Computed values

Task: estimate the r²SCAN+D4 result for the (100) surface of Ba2Sr2P2O (space group I4/mmm) (4.8 Å film).
Answer: surface formation energy 0.65 J/m²

Q: What does hybrid DFT (HSE06) give for the (100) surface of Sc2Cu2Zn3 (space group C2/m) (12.5 Å film) (remark: doubtful: it includes the strain energy of another functional's geometry)?
A: The surface formation energy is 1.39 J/m².

Q: What does r²SCAN+D3(BJ) give for the (001) surface of SrCuO4 (space group P-1) (6.1 Å film)?
A: The surface formation energy is 0.79 J/m².

Task: estimate the MEAM (force field) result for the Al3Co(0001) surface (space group P6_3/mmc) (3.7-Å-thick slab).
Answer: surface formation energy 1.69 J/m²

Task: estimate the DFT (LDA) result for the (110) surface of HfTa4C5 (space group I4/m) (10.0 Å film) (remark: doubtful: it includes the strain energy of another functional's geometry).
Answer: surface formation energy 3.15 J/m²

Task: estimate the DFT (r2SCAN) result for the BaF8Mo2(010) surface (space group Immm) (12.5-Å-thick slab) (remark: not the ground state).
Answer: surface formation energy 0.13 J/m²

Task: estimate the hybrid DFT (HSE06) result for the CuMg2Sc2(110) surface (space group I4/mmm) (4.6-Å-thick slab) (remark: doubtful: it includes the strain energy of another functional's geometry).
Answer: surface formation energy 1.09 J/m²

Task: estimate the DFT-PBEsol result for the Al3Cu8(100) surface (space group C2/m) (11.9-Å-thick slab).
Answer: surface formation energy 1.99 J/m²

Task: estimate the optPBE-vdW result for the (10-10) surface of ScPtNiGa (space group P63mc) (10.8 Å film) (remark: doubtful: it includes the strain energy of another functional's geometry).
Answer: surface formation energy 1.87 J/m²

Task: estimate the TM result for the CaO3Sn(10-11) surface (space group R-3) (13.6-Å-thick slab) (remark: doubtful: it includes the strain energy of another functional's geometry).
Answer: surface formation energy 1.50 J/m²

Q: What does DFT-PBEsol give for the As2In5N2Sb(010) surface (space group Cm) (8.0-Å-thick slab)?
A: The surface formation energy is 0.47 J/m².

Q: What does DFT (LDA) give for the (010) surface of Ba2HfOS3 (space group Immm) (12.4 Å film) (remark: doubtful: it includes the strain energy of another functional's geometry)?
A: The surface formation energy is 0.78 J/m².

Q: What does r²SCAN+SOC give for the (100) surface of LaCu2 (space group I41/amd) (11.9 Å film) (remark: doubtful: it includes the strain energy of another functional's geometry)?
A: The surface formation energy is 1.14 J/m².

Q: What does PBEsol+D3(BJ) give for the AsBa2BiCd(100) surface (space group Cmc2_1) (7.1-Å-thick slab) (remark: doubtful: it includes the strain energy of another functional's geometry)?
A: The surface formation energy is 0.87 J/m².

Q: What does DFT-PBEsol give for the γ-NOTa(001) surface (6.4-Å-thick slab)?
A: The surface formation energy is 1.27 J/m².

Q: What does PET-OMat-S (machine-learned potential) give for the CaCdPd(100) surface (space group Pnma) (10.8-Å-thick slab)?
A: The surface formation energy is 0.89 J/m².